{"formula": "rhombohedral Bi2Te3", "sg": "R-3m", "case": "two-dimensional structure, 2 layers", "xc": "LDA", "electron affinity [eV]": 4.74, "experimental value": "Bi2Te3 (R-3m): electron affinity = 5.2 eV"}
{"formula": "δ-WN(11-20)", "case": "5.7 Å film", "xc": "LDA", "work function [eV]": 4.71, "experimental value": "WN (phase not stated): work function = 5 eV"}